{"formula": "Σ13 (510)[001] symmetric tilt grain boundary in diamond-cubic Si", "xc": "r²SCAN", "remark": "not checked against measurements; a lower structure may exist", "W_sep [J/m^2]": 2.78}